Calculated properties

* Ca2Cu2SbP (space group P-6m2): r2SCAN meta-GGA real part of the relative permittivity at 633 nm 23, imaginary permittivity ε″ at 633 nm 17
* ScPd9Al2 (space group P4/mmm): r2SCAN meta-GGA ε2^inter(0.5 eV) 65, ε2^inter(0.75 eV) 45, ε2^inter(1 eV) 34, ε2^inter(1.25 eV) 22, ε2^inter(1.5 eV) 24, ε2^inter(2 eV) 25